First-principles data

r2SCAN run on InGaZnO4 (amorphous, low density, 4.75 g/cm³), H atom (of a hydroxyl; nearest O at 0.977 and 1.93 Å; its O has Zn at 2.00 Å (which has 4 O), Ga at 2.17 Å (5 O), In at 2.17 Å (5 O)) at interstitial H (charge -1; as a hydroxyl; nearest metals Zn at 2.3 Å, In at 2.6 Å, In at 2.7 Å, In at 2.8 Å and Ga at 2.9 Å) (remark: such values missed their lab check, which had only other elements; a learned potential made the glass; metals trap two of the electrons, and in HSE06 such forms are almost never as stable as charge +1; includes a lasting rearrangement of the glass) finished: electric quadrupole coupling constant C_Q of the ²H nucleus = 0.254 MHz, quadrupolar asymmetry = 0.04
PBEsol run on defective monoclinic ZrO2 (P21/c) containing non-charge-compensated O vacancies, 3.12% of O sites, clamped to the polar phase's (001) plane at -2% biaxial strain, in its own lowest orientation, Zr32O62 cell (remark: not checked against measurements) finished: pseudocubic lattice parameter, shortest axis = 4.951 Å, length of the middle pseudocubic axis = 5.149 Å, longest pseudocubic axis = 5.359 Å
r2SCAN+rVV10 run on single Ga adatom on a free-standing pristine 1H-WSe2 monolayer (remark: this method missed its lab check) finished: −ΔE_ads at the most stable site, relative to the free atom = 0.85 eV, relative energy of the permeation transition state (reference: isolated atom) = 2.60 eV, adsorption energy at the most stable site relative to bulk Ga, negative if more stable than the bulk = 2.18 eV, energy at the through-sheet saddle point with respect to bulk gallium = 5.63 eV
PBEsol run on lone Ir adatom on 3% biaxially compressed Cu(110) (remark: the same calculation in r2SCAN+rVV10 missed its lab check on metal adatoms; the adatom is metastable, as it's lower once it enters or rearranges the surface; the adatom is partly embedded, or the surface buckles under it) finished: energy change on adsorbing an isolated atom on the surface (negative if bound) = -6.567 eV
HSE06 + Boltzmann transport with a constant relaxation time run on YAu3 (Pmmn), r2SCAN structure, axes a < c < b (remark: the same calculation in r2SCAN missed its lab check on Hall coefficients for a constant mean free path; the mean Hall coefficient's sign depends on the scattering that is assumed) finished: ordinary RH (B ∥ a, B → 0, 295 K) = -2.68 ×10⁻¹⁰ m³/C, normal Hall coefficient at 295 K (low field along b, negative for n-type conduction) = -2.90 ×10⁻¹⁰ m³/C, ordinary Hall coefficient R0 in the low-field limit (T = 295 K, H ∥ c, negative for electrons) = 1.19 ×10⁻¹⁰ m³/C, directional mean of the ordinary Hall coefficient for ωcτ ≪ 1 at 295 K (RH < 0 for electrons) = -1.46 ×10⁻¹⁰ m³/C
HSE06 run on alpha-quartz SiO2, As_Si–H_i complex, charge +1, spin 1/2, about C1 symmetry, nucleus: O with 1 Si at 1.66 Å and 1 As at 1.71 Å, 1.71 Å from the atom with the most spin (remark: this charge is never the stable one) finished: a_iso(¹⁷O) = -38.5 MHz, anisotropic ¹⁷O hyperfine coupling constant b (A∥ = a + 2b) = -20.2 MHz, ¹⁷O nuclear quadrupole coupling e²Qq/h = -8.07 MHz, η_EFG = 0.37, net unpaired spin inside the atomic Voronoi polyhedron = 0.106 electrons, s-projected spin magnetization within the atom's PAW sphere = 0.005 electrons
r2SCAN+rVV10 run on hcp Ru(0001) / one sheet of graphene / CsCl-type NiAl(110) junction, listed from the bottom up, matched at 15:18:8 surface cells, strained by up to 2.6%, each crystal's close-packed rows turned from the last one's by 18° then 19°, taking the sheet's zigzag rows (remark: the same calculation in r2SCAN missed its lab check; an idealized interface; a lower structure may exist) finished: work of adhesion (between the lower Ru and the graphene) = 0.62 J/m², work of adhesion (between the graphene and the upper NiAl) = 0.54 J/m²
transition-state theory on HSE06-D3(BJ)//r2SCAN+rVV10 run on a-Al2O3 with a surface OH coverage of 7.2 per nm², reaction GaMe3 → GaMe2* + Me* (GaMe3 = trimethylgallium), 1.11 nm² cell, gas at 10 Pa (remark: r2SCAN+rVV10 missed its lab check on sticking probabilities; includes a surface proton's move; one patch of a glass that a learned potential made; other bonds change too; the product can fall back, so it assumes a further step that takes 1 s; the slab has a lower form; with estimated vibrations) finished: base-10 logarithm of the per-site net rate in s⁻¹ at 150 °C, assuming no competing reactions = -7.4, base-10 logarithm of the per-site net rate in s⁻¹ at 250 °C, assuming no competing reactions = -8.0, base-10 logarithm of the per-site net rate in s⁻¹ at 350 °C, assuming no competing reactions = -9.0, base-10 logarithm of the per-site net rate in s⁻¹ at 450 °C, assuming no competing reactions = -9.8
r2SCAN+rVV10 run on a 2-atom Pd cluster on bare NiSi(010), in the setting Pnma, whose b is the shortest axis, lowest form found, including any reaction with the surface (remark: this method missed its lab check; may include a change of the surface itself; it reacts with the surface, and a lower structure may well be missing; this method wrongly makes the bulk metal magnetic; the thin slab distorts; the surface is metastable, as it has a lower form) finished: energy per metal atom referenced to the bulk phase of the metal = -0.92 eV
HSE06 + transition-state theory with a kT/h prefactor run on near-interface Ge dangling bond backed by three Ge, GeO2 on Ge(001), 1.5 Å into the Ge from interface 2, total charge 0, reaction: Ge-H → H in one of that atom's back bonds (remark: one path at one site in one model; the bonds that change differ from those named; not checked against measurements) finished: log10(k_forward [s⁻¹]), ZPE included, at 125 °C = -0.2, log10(k_forward [s⁻¹]), ZPE included, at 400 °C = 5.4, log10 kr (s⁻¹, ZPE-corrected, T = 125 °C) = 7.9, log10 kr (s⁻¹, ZPE-corrected, T = 400 °C) = 10.2
PBE0-D3(BJ) run on gas-phase reaction ZrCl3(dmae) → ZrCl3 + dmae, dmae: 2-dimethylaminoethoxo (remark: not checked against measurements) finished: bond-breaking enthalpy at 298 K = 515.1 kJ mol⁻¹, reaction entropy change at 298 K, 1 bar = 210 J/(mol K)
B3LYP-D4/C-PCM run on second transition state for Si–O bond cleavage in SiF3-OSiF3 (SiO2 cluster model) by HF in aqueous solution, 3 further explicit waters, etchant at 1 mol/L, associative path; at this point: Si-O forms finished: Si-O bond distance (bond to the leaving group) = 1.696 Å, magnitude of the imaginary wavenumber = 57 cm^-1, Si-O distance (forming bond) = 2.948 Å, angle between the forming bond and the leaving-group bond = 74 degrees
BEEF-vdW on rescaled rev-vdW-DF2 geometries run on substitutional S at the W site 3.1 Å below the Si-terminated (112) surface of tetragonal WSi2, S relaxes off the site (remark: the same calculation in rev-vdW-DF2 missed its lab check on pure metals) finished: E_f(S_W) referenced to H2S(g) − H2(g) and solid W = 3.62 eV, segregation energy E_seg with respect to the same type of site at a depth of 5.1 Å (negative if this site is favoured) = -0.82 eV
r2SCAN run on N on O's site in amorphous In-Ga-Zn oxide (In:Ga:Zn = 3:2:1), charge -1, as a nitride ion, with N bonded to Ga at 1.88 Å, Zn at 1.97 Å, In at 2.13 Å, In at 2.16 Å (remark: a learned potential made the glass) finished: highest defect-mode frequency in the harmonic, fixed-host approximation = 712 cm^-1, QTAIM charge of that N atom = -1.56 e
PBEsol on HSE06 geometries run on bixbyite In2O3 (Ia-3), Fe on In's site, charge 0, spin 5/2, on the In site with 6 O at a mean 2.19 Å, about C2 symmetry, nucleus: O with 1 Fe at 2.02 Å and 3 In at 2.21 to 2.24 Å, 2.02 Å from the atom with the most spin, mean of 2 alike finished: a_iso(¹⁷O) = -11.3 MHz, anisotropic ¹⁷O hyperfine coupling constant b (A∥ = a + 2b) = -2.30 MHz, ¹⁷O nuclear quadrupole coupling e²Qq/h = 1.55 MHz, net unpaired spin inside the atomic Voronoi polyhedron = 0.148 electrons
a collision-limit estimate on ωB97M(2)//PBE0-D3(BJ) with Lindemann falloff run on gas-phase reaction RuOF2 → RuF2 + O (remark: not checked against measurements; a ground state's spin is unsure; spin-orbit coupling is treated only roughly; the products need a change of spin) finished: upper-limit log10 k (k in s⁻¹) at 300 °C with 100 Pa of N2 as bath gas = -27.6
harmonic transition-state theory on r2SCAN+rVV10//rev-vdW-DF2 run on AlH3(ads) → AlH2(ads) + H(ads) on Al-terminated γ-TiAl(110) (remark: the same calculation in rev-vdW-DF2 missed its lab check on barriers; the slab's lower magnetic state isn't used) finished: log₁₀ of the forward rate constant kf (s⁻¹) at 200 °C = 12.6, log₁₀ of the forward rate constant kf (s⁻¹) at 300 °C = 12.6, log₁₀ of the forward rate constant kf (s⁻¹) at 400 °C = 12.6, common logarithm of the rate constant of the back reaction in s⁻¹ per site, at 300 °C and unit coverages = 8.6, log10 of the reactive sticking coefficient at 300 °C = 0.0
optB88-vdW//rev-vdW-DF2 run on layer of atomic fluorine adsorbed on silicon-terminated C49-TiSi2(021) (cell axes ordered a < c < b), 1.36 nm² cell (remark: not checked against measurements; the surface itself rearranges; may be far too high, as forms that rebuild the surface were set aside) finished: mean reaction energy per adsorbate for forming the adlayer from F2(g), at 13.3 nm⁻² = -4.03 eV, mean reaction energy per adsorbate for forming the adlayer from F2(g), at 18.4 nm⁻² = -3.99 eV
HSE06 run on fluorine substituting for oxygen in amorphous indium gallium zinc oxide (In:Ga:Zn = 1:1:2), mean over 3 sites with 2 Ga + 1 Zn around the replaced O (remark: a learned potential made the glass; not checked against measurements) finished: energy change on filling the oxygen vacancy from ½F2 (charge +2 before and +1 after, Fermi level at the conduction band edge, negative if favourable) = -4.35 eV
rev-vdW-DF2//r2SCAN+rVV10 run on acetic acid adsorbed on Si(110), with one H on each top Si atom, coverage 0.80 per nm², reacted: C2H5O2 (with H from the surface, on Si) (remark: not checked against measurements; other products may be lower) finished: energy of reactive adsorption from the gas phase, negative for exothermic adsorption = -0.94 eV
r2SCAN run on β-Si3N4, Re_Si defect, net spin 0 μB at charge -1 and 1 μB at charge -2, in a metastable form at charge -1 (remark: one charge is never the lowest (negative U); such energies were too low in their lab check) finished: vertical transition energy for radiative electron capture, initial charge state -1 = 2.06 eV, E_opt (vertical), electron photoionization to the conduction band from charge -2 = 3.74 eV, vertical optical emission energy, defect to valence band, charge -2 before capture = 1.25 eV, vertical optical transition energy for hole ionization at q = -1 = 2.93 eV
B2GP-PLYP-D3(BJ)//ωB97X-D3(BJ) run on gas-phase dissociative ionization e⁻ + Mo(dmae)2 → Mo(dmae) + dmae⁺ (rearranged) + 2 e⁻, dmae: 2-dimethylaminoethoxo (remark: not checked against measurements; a ground state's spin is unsure) finished: 0 K thermochemical threshold energy = 10.12 eV
ωB97M-V//r2SCAN+rVV10 run on fluorinated m-HfO2(-111) with 18.3 F/nm², reaction Hf(dmae)* + F* + Hdmae(g) → Hf(dmae)2* + HF(g) (dmae = 2-dimethylaminoethoxide) at a top Hf atom (originally bonded to already come out onto the surface, 6.3 Å from its site, and has 6 F), in a rebuilt form of the surface, 1.31 nm² cell (remark: not checked against measurements; includes a rearrangement of the surface; the last uptake includes an O atom's return to its site; the surface has many rebuilt forms, and lower ones may exist; the surface is metastable, as it has a lower form) finished: reaction energy ΔE for taking up the ligand = -0.98 eV
r2SCAN run on MgO (magnesium oxide), Hf_Mg defect, in its lowest form at each charge (remark: not checked against measurements) finished: isotropic elastic dipole in charge state +2 with the Fermi level at the VBM (positive for lattice expansion) = 10.3 eV